{"formula": "ordered ZnSe0.5Te0.5", "sg": "Cm", "xc": "PBE+D3(BJ)", "relative energy vs. P3m1 ordering [meV atom⁻¹]": -5.178}
{"formula": "ordered WS0.5Se1.5", "sg": "P-6m2", "xc": "LDA (VWN)", "remark": "doubtful: it includes the strain energy of another functional's geometry", "relative energy vs. P3m1 ordering [meV atom⁻¹]": 0.926}
{"formula": "ordered MoS0.5Se1.5", "sg": "P-6m2", "xc": "PET-OMAD-S+D3(BJ) (machine-learned potential)", "relative energy vs. P3m1 ordering [meV atom⁻¹]": -0.092}
{"formula": "ZrNbN2 (zirconium niobium nitride)", "sg": "R-3m", "xc": "LDA (VWN)", "remark": "doubtful: it includes the strain energy of another functional's geometry", "relative energy vs. P3m1 ordering [meV atom⁻¹]": -10.39}